We ran PBEsol+D3 on Au2N4TeSe (No. 1) (remark: doubtful: it includes the strain energy of another functional's geometry) and found that its enthalpy of mixing ΔH_mix from the P-1 end members AuN2Te and AuN2Se is 1.247 meV/atom.